First-principles data

With r2SCAN, we obtain for Al1 Cu1 Ni1 Zn1 (P4mm, no. 99) a volume of 12.1 Å³/atom.